r²SCAN predicts that SnO2 (P42/mnm, no. 136) (rutile-type lattice, shear plane (010), shear direction [001], with relaxation of all other stresses) has an interatomic distance of the most elongated Sn-O neighbor pair at 0% applied shear strain of 2.060 Å, an interatomic distance of the most elongated Sn-O neighbor pair at 1.4% applied shear strain of 2.061 Å, an interatomic distance of the most elongated Sn-O neighbor pair at 3.5% applied shear strain of 2.062 Å, an interatomic distance of the most elongated Sn-O neighbor pair at 7% applied shear strain of 2.066 Å, an interatomic distance of the most elongated Sn-O neighbor pair at 10.5% applied shear strain of 2.073 Å and an interatomic distance of the most elongated Sn-O neighbor pair at 14% applied shear strain of 2.083 Å.